DFT results

| Formula | Symmetry | System | Theory | Remark | Result |
|---|---|---|---|---|---|
| AcCd2BiO6 | R3 | - | HSE06 | - | calculated min. direct gap 2.420 eV; hole effective mass mh* harmonically averaged over directions 2.607 m_0 |
| CsRbMgH4 | Cmcm | - | PET-OMat-S (machine-learned potential) | - | average volume per atom 19 A^3/atom |
| InNiGaF6 | P312 | - | rMS-RPBEl | doubtful: it includes the strain energy of another functional's geometry | formation energy per atom -2.0 eV per atom |
| PbB2ZrO6 | R-3 | - | r²SCAN | - | elastic Debye temperature θD 421.3 K |
| Cu2CdSnSeTe3 | Ama2 | - | LDA | doubtful: it includes the strain energy of another functional's geometry | formation energy per atom -0.2 eV per atom |
| LaAlF6 | Fm-3m | +2% uniaxial strain along [110], other dimensions held | r²SCAN | - | calculated min. direct gap 7.019 eV |
| Ba4Zn6TlInSn8 | I-42m | - | r²SCAN | - | crystal density 6.773 g/cm^3; average distance from each atom to its closest neighbor 2.952 Å; lattice parameter a 6.907 Å; unit-cell parameter c 22.72 Å; avg. NN distance at the In site (4 neighbors) 2.881 Å |
| SrCa2Al4O9 | R32 | - | r²SCAN | - | calculated Eg 3.8 eV |
| C4H15B11Br6Ge | P-1 | - | HSE06+D3 | - | calculated min. direct gap 4.954 eV |
| NpSi | P21/m | +3% biaxial strain in the (100) plane | PBEsol | - | out-of-plane strain normal to (100) -1.967 % |
| RbNaAuBr4 | Pmmm | - | MACE-MPA-0 (machine-learned potential) | without LO-TO splitting | top zone-centre optical mode 177 cm-1 |
| CoNiV4Se8 | P-1 | at 15 GPa | r²SCAN | - | lattice parameter a 6.355 Å; unit-cell parameter b 6.504 Å; unit-cell parameter c 6.572 Å; crystal density 7.493 g/cm^3; average distance from each atom to its closest neighbor 2.355 Å; shortest Ni–neighbor distance in the first coordination shell 2.348 Å |